DFT results

Calculations on Li2NiO2 [P-3m1] with r²SCAN+U yield a MFP above which phonons contribute half of κL at 300 K from the Boltzmann transport equation with r²SCAN+U of 32.2 nm, a r2SCAN+U BTE 4ph share of heat-carrying phonon scattering at T = 300 K of 6.0 % and a κL/κL,bulk for 50 nm grains at 300 K (r2SCAN+U) of 58 %.

Calculations on orthorhombic Lu₂O₄Ra [Cmcm, #63] with PBE0 yield a total (electronic + ionic) dielectric constant of 21.5.

With Boltzmann equation in the hybrid HSE06, with Cs's mass set to 39.1, we obtain for rhombohedral CsPt₂Se₃ [R3̄m, #166] (temperature: 300, mass of: Cs, mass: 39.1) a κC/(κP + κC) at T = 300 K (phonon BTE, HSE06, mass substitution on one element) of 3.84 %, a proportion of heat-carrying phonon scattering due to 4-phonon interactions at 300 K (Peierls-Boltzmann equation, HSE06 hybrid functional, one element assigned a different mass) of 11.8 %, a Λ50% of κL accumulation (300 K, BTE, HSE06, one element's mass changed) of 38.0 nm, a κ_lat(300 K) along the a axis from the BTE with HSE06 force constants and mass substitution on one element of 3.81 W/m·K, a BTE-calculated LTC along the b axis at 300 K using the HSE06 hybrid functional with one element assigned a different mass of 3.81 W/m·K and a HSE06 phonon thermal conductivity in the c direction at 300 K from the Boltzmann transport equation with the mass of one atomic species changed of 0.48 W/m·K.

With HSE06+D3, we obtain for rhombohedral AsGaInP [R3m, #160] a calculated Eg of 0.84 eV.

Calculations on the (010) surface of BaIn2Te4 [Cccm] with r²SCAN+rVV10 yield a surface energy γ of 0.43 J m-2.

Calculations on the (210) surface of Zr3Cd2O [P4132] with r²SCAN+rVV10 yield a work function φ of 3.61 eV.

Calculations on tetragonal Bi₄Sc₅Te [I4/m, #87] with DFT-r2SCAN yield an enthalpy of formation of -0.94 eV per atom.

Calculations on monoclinic Ag₂Ga₂STe₃ [C2, #5] with AMSET without the carriers' screening of phonons (r²SCAN's bands fitted to HSE06's, with spin-orbit coupling) yield a ratio of POP to total scattering rate for holes in the pristine crystal at T = 600 K of 94 %, a thermoelectric power factor (PF) anisotropy ratio, best/worst axis, with hole doping optimized for the best axis (AMSET, T = 600 K) of 1.7, a doping-optimised p-type AMSET power factor along the most favourable axis at 600 K of 13.9 μW/(cm K²), an AMSET electrical conductivity at 600 K for a hole concentration of 10¹⁹ cm⁻³ of 41 S/cm and an AMSET carrier mobility at a p-type doping level of 10¹⁹ cm⁻³ and T = 600 K of 25 cm2/V·s.

Calculations on rhombohedral bismuth antimonide (BiSb) [R3m, #160] (temperature: 300) with HSE06+D3 (remark: without scattering by electrons, k-mesh untested) yield a highest principal lattice thermal conductivity at 300 K from the Peierls–Boltzmann equation with the HSE06 hybrid functional of 7.89 W/m·K, a directionally averaged lattice thermal conductivity κL of the isotopically pure crystal at 300 K from the HSE06 phonon BTE of 7.34 W/m·K, a κph(300 K) along a from HSE06 Boltzmann transport calculations of 7.89 W/m·K, a b-axis lattice thermal conductivity at 300 K (HSE06, phonon BTE) of 7.89 W/m·K and a lattice thermal cond. κ_latt ∥ c (T = 300 K, HSE06, Boltzmann eq.) of 6.18 W/m·K.

With DFT-r2SCAN, we obtain for rhombohedral Li₇O₆Ta [R3, #146] an enthalpy of formation of -2.38 eV per atom.

Calculations on monoclinic Ge₃Mg₂O₈ [C2/m, #12] with DFT-HSE06 (remark: without LO-TO splitting) yield an ω_max(Γ) of 776 cm^-1.

With full matrix elements in PBEsol, on HSE06's bands, we obtain for cubic magnesium telluride (MgTe) [F4̄3m, #216] a hole mobility μh (full matrix elements) of 35 cm2/V·s.

Calculations on LiV3O6 [R3] with DFT-r2SCAN yield a bulk modulus of 169 GPa.

With DFT-r2SCAN, we obtain for cubic LuMg₂ [Fd3̄m, #227] a net spin moment of 0.00 μ_B/atom.

With DFT-r2SCAN, we obtain for hexagonal Ga₂Li₃Mg [P6₃/mmc, #194] an enthalpy of formation of -0.25 eV per atom.

With r²SCAN+rVV10, we obtain for a rhombohedral BaGe₂Li₂Mg₂(101̄1) slab [R3̄m, #166] an ionization energy of 2.61 eV.

With DFT-r2SCAN, we obtain for tetragonal AlTc₂ [I4/mmm, #139] an enthalpy of formation of -0.46 eV per atom.

With DFT-r2SCAN, we obtain for monoclinic Ni₇V₃ [C2/m, #12] an enthalpy of formation of -0.17 eV per atom.

With DFT-r2SCAN, we obtain for tetragonal HfMnO₆Sr₂ [I4/m, #87] a mean atomic volume of 12.2 Å3/atom.

With DFT-r2SCAN, we obtain for tetragonal ordered In₀.₅Al₀.₅Bi [I4̄2d, #122] a mean atomic volume of 35.2 Å3/atom.

Calculations on tetragonal Ag₃Hg₂In₃Te₈ [P4̄, #81] with G0W0 with spin-orbit coupling yield a calculated Eg of 0.39 eV.

With r²SCAN+rVV10, we obtain for the (101̄0) face of kotulskite (palladium monotelluride) a work function φ of 4.97 eV.

With DFT-r2SCAN, we obtain for the (11-1) surface of Cs2HfTe3 [C2/c] a surface energy γ of 0.19 J m-2.

With Boltzmann equation in r²SCAN, with W's mass set to 40, we obtain for triclinic N₂WY [P1̄, #2] (temperature: 300, mass of: W, mass: 40.0) a relative coherence contribution to the lattice thermal conductivity at 300 K (BTE, r2SCAN, one element's mass changed) of 1.77 %, a 4-phonon to total scattering rate ratio τ_4ph⁻¹/τ_tot⁻¹ for heat-carrying modes with one element's mass rescaled (phonon BTE, r2SCAN, 300 K) of 2.0 %, a mean free path Λ50 at which the normalized cumulative κ_lat reaches 0.5 (r²SCAN BTE, one element's mass modified, T = 300 K) of 60.9 nm, a lattice thermal conductivity along the a axis at 300 K from the Boltzmann transport equation in r2SCAN with the atomic mass of one element changed of 19.55 W/m·K, a b-axis lattice thermal conductivity at 300 K (BTE, r2SCAN) with the atomic mass of one element changed of 16.31 W/m·K and a κL along c at 300 K (r2SCAN BTE, mass of one atomic species changed) of 13.64 W/m·K.

Calculations on trigonal CO₂Zr₆ [P3̄1m, #162] with DFT-r2SCAN yield a shear modulus μ of 68 GPa and a modulus of elasticity in tension of 180 GPa.

With r²SCAN+rVV10, we obtain for tetragonal Ga₄GeSb₂Te [I4̄, #82] an enthalpy of formation of -0.21 eV per atom.

Calculations on cubic BiIn₄Te₃ [Pm3̄m, #221] with r²SCAN+rVV10 yield a ρ of 7.35 g/cc, an E_compound − E_competing phases of 29 meV atom⁻¹, a cohesive energy of the solid of 2.89 eV per atom and a density of states at the Fermi level of 0.36 per eV per atom.

With r²SCANh, of the electrons alone, at long wavelengths, we obtain for orthorhombic bismuth orthoniobate a double refraction of 0.065 and a refractive index of 2.282.

Calculations on monoclinic Al₃F₂KMg₂O₁₀Si₂ [C2, #5] with DFT-r2SCAN yield a bulk modulus of 62 GPa.

Calculations on rhombohedral ordered Zr₀.₈Ti₀.₂N [R3̄m, #166] with DFT-r2SCAN yield a mean atomic volume of 11.6 Å3/atom.

Calculations on tetragonal Br₇Mn₂Rb₃ [I4/mmm, #139] with DFT-HSE06 yield a calculated minimum direct energy gap of 4.62 eV and a calculated band gap in the presence of spin-orbit coupling of 4.38 eV.

With an optimally tuned hybrid (PBE-based), we obtain for orthorhombic AlIn₂N₃ [Cmc2₁, #36] a tuned short-range exact-exchange admixture of 19.2 % and a Wannier function spread (tuning orbital) of 1.97 Å².